First-principles data

At the r²SCAN+rVV10 level, a freestanding Hf₀.₅Zr₀.₅O₂ membrane with (-111) faces and 5 cation layers, derived from the monoclinic P21/c polymorph (44 Å² in-plane cell with alternate Hf and Zr layers, 4 O replaced by 4 × 2 F at each of the two surfaces) (remark: not checked against measurements) shows an absolute value of the vacuum-level discontinuity across the film of 0.03 eV and an ionisation potential shift relative to the clean slab (measured from the bulk valence band maximum, averaged over the two faces) of 2.38 eV. According to PBEsol ΔSCF on r²SCAN+rVV10 geometries, a Te atom (in C5H14OSbSiTe; bonded to Si and Sb) of the adsorbed product of the step O-Sb(OEt)2* + Te(SiMe3)2 → O-Sb(OEt)(Te(SiMe3))* + SiMe3(OEt) (earlier: Sb(OEt)3 binds at O-H and loses OEt as EtOH) on α-cristobalite SiO2(101) with 4.9 single silanols per nm² (coverage 0.61 per nm²) (remark: its lab check passed, but had no case like this; its calibration, in a metal, may not carry over; the product may have lower forms; less sure, as electrons probably drifted into a level that the hole pulls down) has a Te 3d5/2 binding energy (referenced to the vacuum level of the adsorbate-free surface, calibrated to one measured line) of 578.42 eV.